Computed values

the [1-10] asymmetric tilt boundary Σ9(111)/(-1-15) of fcc Au was studied in DFT-r2SCAN, where its nearest-neighbour Au–Au spacing (minimum) equals 2.76 angstrom.